Computed values

With DFT (LDA), we obtain for the (10-11) surface of IrCo [R-3m] (9.1 Å film) (remark: doubtful: the cells may differ in a second way, such as a distortion that only some of them made, so their differences needn't come from the stated change) a workfunction of 5.20 eV.

Calculations on the (010) surface of Rh2B [Pnma] (7.5 Å film) with DFT-PBEsol yield a workfunction of 5.11 eV.

Calculations on the (100) surface of CaAuBi2 [I4/mmm] (4.7 Å film) with DFT (r2SCAN) (remark: doubtful) yield a workfunction of 4.02 eV.

Calculations on the (11-20) surface of HfZrBiSb [P-3m1] (8.2 Å film) with DFT-PBEsol yield a workfunction of 4.43 eV.

Calculations on Ba2 Ca1 Nb1 O6(010) surface [C2/m] (5.9 Å thick film) with DFT (LDA) (remark: doubtful) yield a workfunction of 5.00 eV.

Calculations on Al3 Co2 Pd1(110) surface [P4/mmm] (4.0 Å thick film) with DFT-PBEsol yield a workfunction of 4.83 eV.

With DFT-PBEsol, we obtain for the (11-20) surface of Zn3Al [R-3m] (5.6 Å film) a workfunction of 4.27 eV.

With hybrid DFT (HSE06), we obtain for Nb1 Pt2(110) surface [I4/mmm] (11.9 Å thick film) a workfunction of 4.89 eV.

Calculations on a (110) surface slab of Rh1 Ta4 (~10 Å thick ({310} of the parent cubic lattice), outermost Ta replaced by Ti) with hybrid DFT (HSE06) yield a workfunction of 3.73 eV.

Calculations on a 2D slab of Te4 V1 Zr1 [P2/m] (1 layer thick) with HSE06+D3(BJ) yield a workfunction of 5.36 eV.

With DFT (r2SCAN), we obtain for Ag2 Al1(100) surface [C2/c] (14.2 Å thick film) a workfunction of 4.19 eV.

With hybrid DFT (HSE06), we obtain for Ca2 Ga1 Pd2(010) surface [C2/c] (5.6 Å thick film) a workfunction of 3.14 eV.

Calculations on Sr3 Y1 Zn4(110) surface [P4/mmm] (10.6 Å thick film) with HISS yield a workfunction of 2.96 eV.

With MVS, we obtain for lanthanum platinum borocarbide(100) surface [I4/mmm] (7.7 Å thick film) a workfunction of 3.88 eV.

With mTASK, we obtain for a 2D slab of tin sesquiselenide [R-3m] (1 layer thick) (remark: doubtful) a workfunction of 4.82 eV.

With DFT (r2SCAN), we obtain for the (100) surface of SrCrNiP2 [I-4m2] (11.4 Å film) (remark: doubtful) a workfunction of 3.99 eV.

With r2SCAN+SOC, we obtain for Cu1 Li2 Sn2(101) surface [I41/amd] (8.6 Å thick film) a workfunction of 3.70 eV.

With DFT (LDA), we obtain for the (110) surface of Ag9Cu [P4/mmm] (6.1 Å film) a workfunction of 4.83 eV.

With hybrid DFT (HSE06), we obtain for Ba2 Cu6 P3(10-10) surface [P-62m] (13.3 Å thick film) (remark: doubtful) a workfunction of 2.40 eV.

With DFT (r2SCAN), we obtain for the (100) surface of SrPdCuAsSb [P4/nmm] (6.8 Å film) a workfunction of 3.93 eV.

With r2SCAN+rVV10, we obtain for the (110) surface of Mn4Co3Ni [P4/mmm] (8.0 Å film) a workfunction of 4.41 eV.

Calculations on a (11-20) film of RuCu (about 8 Å thick, with Ir for the outermost Ru) with DFT (r2SCAN) yield a workfunction of 4.72 eV.

Calculations on C1 Cr1 Ti1(11-20) surface [R3m] (7.4 Å thick film) with DFT-PBEsol yield a workfunction of 3.40 eV.

Calculations on the (001) surface of U2RuC2 [I4/mmm] (6.2 Å film) with DFT (LDA) yield a workfunction of 3.46 eV.